Ge(100)-(2×1), with one OH and one H on each dimer, and every OH on the same side of the row, etch step (*Ge)2(*GeH)Ge(OH) + H2O(g) + H2O(g) → (*Ge)2Ge(OH)2 + *GeH2 + H2O(g) (H2O breaking the Ge-Ge dimer bond, with a second H2O as the proton's relay), at the Ge that starts bonded to O at 1.80, Ge at 2.44, Ge at 2.45 and Ge at 2.51 Å, whose 2.51 Å bond breaks, 1.28 nm² cell by r²SCAN+rVV10 (remark: the saddle covers only part of the step) -> zero-point vibrational energy (ZPVE) correction to the barrier height from the adsorbed state -0.14 eV, transition-state ZPVE relative to that of the separated reactants 0.05 eV
bare Rh(111), reaction Pt(MeCp)Me3 → Pt(MeCp)Me2* + Me* (dissociative adsorption), 0.99 nm² cell by r²SCAN+rVV10 (remark: r2SCAN+rVV10's magnetism here may be an artefact) -> ZPE(TS) − ZPE(adsorbed state) -0.10 eV, change in the transition-state energy on including ZPE, versus separated reactants -0.13 eV, ZPE correction to the adsorption energy of the unreacted adsorbed state -0.03 eV, zero-point vibrational energy (ZPVE) correction to the reaction energy of the product relative to the separated reactants -0.12 eV
β-Si₃N₄(0001) surface without terminating groups, etch step CHF3(g) → CHF (on 1 N) + 2 F (each on 1 Si), with the surface's Si-N parted, and Si-N and Si-N formed (CHF3 breaking its C-F bond), supercell cross-section 1.50 nm² by r²SCAN+rVV10 (remark: the surface is metastable, as it has a lower form) -> zero-point correction to the activation barrier (from the start of the path) -0.05 eV, transition-state ZPVE relative to that of the separated reactants -0.03 eV, change in zero-point energy from the separated reactants to the product 0.00 eV
F-terminated α-quartz SiO₂(0001) (9.7 F/nm²), etch step (*O)SiF3 + CH3F(g) → *OCH3 + SiF4(g) (CH3F breaking the last Si-O back bond; once the site has reacted with 1 HF), supercell cross-section 1.44 nm² by r²SCAN+rVV10 (remark: other bonds change too; the saddle covers only a later part of the step) -> zero-point vibrational energy (ZPVE) correction to the barrier height from the adsorbed state -0.02 eV, transition-state ZPVE relative to that of the separated reactants 0.01 eV
bare GaAs(110), reaction SbH3(g) → SbH2* + H* (dissociative adsorption; SbH2 goes to the Ga atom and H to the As atom) at two bonded surface atoms (bare Ga and bare As), periodic surface cell, 1.35 nm² by r²SCAN+rVV10 -> ZPE(TS) − ZPE(adsorbed state) -0.08 eV, change in the transition-state energy on including ZPE, versus separated reactants -0.03 eV, ZPE correction to the adsorption energy of the unreacted adsorbed state 0.05 eV, zero-point vibrational energy (ZPVE) correction to the reaction energy of the product relative to the separated reactants 0.04 eV
bare Pt(111) surface, reaction F* + SiF3* → SiF4 (ligand's removal by a reducing agent's fragment; following SiF4 → SiF3* + F*; the grafted Si is bonded to one Pt of the surface), periodic surface cell, 1.07 nm² by r²SCAN+rVV10 (remark: its electronic state is in doubt) -> ΔZPE‡ -0.01 eV, zero-point correction to ΔE_rxn, to the separated products 0.02 eV
chlorinated α-Al₂O₃(0001) with 5.1 terminal Cl and 5.1 bridging OH per nm², reaction O-H* + AlMe3 → O-AlMe2* + CH4 (first ligand exchange), slab area 1.37 nm² per cell by r²SCAN+rVV10 -> ZPE contribution to Ea (from the adsorbed state) -0.01 eV, vibrational zero-point contribution to the saddle-point energy relative to the reactants at infinite separation -0.01 eV, ZPE correction to the pre-reaction adsorption energy -0.01 eV, ZPE correction to the reaction energy from separated reactants to separated products -0.06 eV
diamond(111) fully capped with H (one H per top C, 1.0 ML), etch step (*C)3CH + HF(g) → (*C)3CF + H2(g) (HF replacing H), supercell cross-section 0.88 nm² by r²SCAN+rVV10 -> zero-point vibrational energy (ZPVE) correction to the barrier height from the adsorbed state -0.23 eV, transition-state ZPVE relative to that of the separated reactants -0.22 eV, zero-point energy correction to the adsorption energy prior to reaction 0.01 eV, ZPE correction to the reaction energy (separated reactants → separated products) -0.22 eV
AlSb (110) surface, otherwise clean, reaction H* + H* → H2(g) (recombinative desorption) at two bonded surface atoms (Al-H and Sb-H), periodic surface cell, 1.61 nm² by r²SCAN+rVV10 -> ΔZPE‡ -0.05 eV, zero-point correction to ΔE_rxn, to the separated products -0.09 eV
bare Cu(111) surface, reaction Ni(CO)4 → Ni(CO)3* + CO* (dissociative adsorption), periodic surface cell, 0.88 nm² by r²SCAN+rVV10 -> ZPE(TS) − ZPE(adsorbed state) -0.01 eV, change in the transition-state energy on including ZPE, versus separated reactants -0.05 eV, ZPE correction to the adsorption energy of the unreacted adsorbed state -0.04 eV, zero-point vibrational energy (ZPVE) correction to the reaction energy of the product relative to the separated reactants -0.05 eV
clean InP (111)A substrate with the (2×2) surface structure, reaction H2O(g) → OH* + H* (dissociative adsorption; OH goes to the In atom and H to the P atom) at two bonded surface atoms (bare In and bare P), periodic surface cell, 1.80 nm² by r²SCAN+rVV10 -> ZPE(TS) − ZPE(adsorbed state) -0.16 eV, change in the transition-state energy on including ZPE, versus separated reactants -0.08 eV, ZPE correction to the adsorption energy of the unreacted adsorbed state 0.08 eV, zero-point vibrational energy (ZPVE) correction to the reaction energy of the product relative to the separated reactants -0.02 eV
H-terminated GaN(000-1), reaction NH2(g) + H* → NH3(g) (abstraction by a radical) at a surface N atom, θ(H) = 3/4, in-plane cell area 1.05 nm² by r²SCAN+rVV10 -> ZPE(TS) − ZPE(adsorbed state) -0.07 eV, change in the transition-state energy on including ZPE, versus separated reactants -0.02 eV, ZPE correction to the adsorption energy of the unreacted adsorbed state 0.05 eV, ZPE correction to the reaction energy, separated reactants → separated products 0.09 eV
Si0.5Ge0.5(100)-(2×1), with one H on each dimer atom, etch step (*Ge)2(*SiH)Ge(OH) + H2O(g) + H2O(g) → (*Ge)(*SiH)Ge(OH)2 + *GeH + H2O(g) (H2O breaking the Ge-Ge back bond, with a second H2O as the proton's relay), 1.22 nm² cell by r²SCAN+rVV10 (remark: one random arrangement of the alloy) -> zero-point vibrational energy (ZPVE) correction to the barrier height from the adsorbed state -0.16 eV, transition-state ZPVE relative to that of the separated reactants 0.04 eV, zero-point energy correction to the co-adsorption energy of the two reactant molecules 0.19 eV, ZPE correction to the reaction energy (separated reactants → separated products) 0.00 eV
Ta(110) bearing 7.3 terrace F per nm², etch step *TaF2 + *F → TaF3(g) (the Ta is an adatom, and takes F from the terrace), 1.23 nm^2 surface supercell by r²SCAN+rVV10 -> zero-point energy correction to the barrier height -0.03 eV
m-ZrO₂(001) surface hydroxylated with 7.5 bridge-bonded OH per nm², reaction O-H* + AlCl3 → O-AlCl2* + HCl (first ligand exchange), periodic surface cell, 1.07 nm² by r²SCAN+rVV10 -> ZPE(TS) − ZPE(adsorbed state) -0.16 eV, change in the transition-state energy on including ZPE, versus separated reactants -0.08 eV, ZPE correction to the adsorption energy of the unreacted adsorbed state 0.08 eV, ZPE correction to the reaction energy, separated reactants → separated products -0.09 eV
CoCl₂(10-14) plus one CoCl₂ unit, ligand transfer Cl* + Hacac → acac* + HCl, which hands acac to the added Co atom (originally bonded to 4 Cl), 1.49 nm^2 surface supercell by r²SCAN+rVV10 -> ΔE_ZPE for the barrier measured from the adsorbed state -0.16 eV, difference in zero-point vibrational energy between the transition state and the separated reactants -0.09 eV, ZPE correction to the adsorption energy before reaction 0.08 eV, ZPE correction to the reaction energy (separated reactants → separated products) -0.08 eV